the reaction CH3N(CH3)CH2CHN(CH3)CH3* → CH3N(CH3)CH2CN(CH3)CH3* + H* on Co(0001); RPBE//rev-vdW-DF2; activation barrier from the adsorbed reactant 0.57 eV